DFT results

Within PBEsol+U, NiTa2O6 (space group Cmmm, orthorhombic) (remark: not the ground state) is found to have a net magnetic moment μ of 0.22 μ_B/atom. Within DFT-r2SCAN, Nb3InN (space group Cmcm) is found to have a formation energy of -0.57 eV atom⁻¹. Within MACE-MPA-0 (machine-learned potential), Mg2CuScS4 (space group I-42m, tetragonal) is found to have a bulk modulus B of 59 GPa. CoAu2Pd (space group P4/mmm, tetragonal) was studied in DFT-PBEsol, where its bulk modulus B equals 191 GPa. Na2IrF6 (space group P-31m, trigonal) (pressurized to 7.5 GPa) was studied in DFT-r2SCAN (remark: doubtful: the run may have ended in a false, metastable or unconverged electronic or spin state), where its average DOS within approximately ±0.2 eV of the Fermi level equals 0.664 states/eV per atom, its electron spin polarization in an energy window around EF equals -99.55 % and its highest spin moment of any atom equals 0.576 μB. Y3RuPb3Ge2 (space group P-62m) was studied in PET-MAD-S 1.6 (machine-learned potential) (remark: without LO-TO splitting), where its highest phonon wavenumber at q = 0 (without LO–TO splitting) equals 191 cm-1. Within DFT-HSE06, Cu2HgSiS2TeSe (space group P1) (-4.5% biaxial strain in the (001) plane, other dimensions held) (remark: doubtful) is found to have a directional harmonic mean hole mass ⟨1/mh*⟩⁻¹ of 0.566 m₀. Within r2SCAN-L, TiVGe (space group I4/mmm, tetragonal) (shear strain of +6.75% between the [100] and [001] directions) is found to have an average DOS within approximately ±0.2 eV of the Fermi level of 0.586 states/eV per atom. Within r2SCAN+D4, C2As4O4Se3 (space group C2/c) (remark: doubtful) is found to have a directional harmonic mean hole mass ⟨1/mh*⟩⁻¹ of 1.143 m₀. Hf2CS MAX phase (space group P63/mmc) (-3% biaxial strain in the (0001) plane) was studied in PET-OMAD-S (machine-learned potential), where its average volume per atom equals 13.9 A^3/atom. BaMn2Ge2 (space group I4/mmm) (-1% biaxial strain in the (001) plane) was studied in SevenNet-l3i5 (machine-learned potential), where its strain-induced change in total energy equals 1.186 meV atom⁻¹ and its average in-plane stress (tensile positive) equals -0.927 GPa. Within DFT-HSE06, RbKSc2P2O (space group I4mm, tetragonal) is found to have a computed smallest direct gap of 0.866 eV.